DFT results

Task: estimate the PBE result for the (001) facet of NaCl-type ytterbium(II) sulfide (17.0 Å film).
Answer: work function φ 2.62 eV

Q: What does PBEsol give for the (10-10) surface of Ta2NbP3 (space group P-62m) (4.9 Å film)?
A: The work function φ is 4.44 eV.

Q: What does PBE give for a sheet of RhAsI (space group P3m1) (2 layers) (remark: doubtful)?
A: The work function φ is 4.51 eV.

Task: estimate the r²SCAN result for the (110) facet of GaAuLi₂ (space group F4̄3m) (8.7 Å film).
Answer: work function φ 3.94 eV

Task: estimate the PBE result for the (110) surface of Au5Ag (space group C2/m) (5.4 Å film).
Answer: work function φ 5.02 eV

Q: What does PBE give for the (001) facet of InSc₂N₃ (space group Immm) (4.8 Å film)?
A: The work function φ is 3.72 eV.

Task: estimate the PBEsol result for the (100) surface of MnP-type PdSi (space group Pnma) (11.1 Å film).
Answer: work function φ 4.92 eV

Q: What does PBE give for the (112̄0) facet of NbZrN₂ (space group P6̄m2) (7.7 Å film)?
A: The work function φ is 3.81 eV.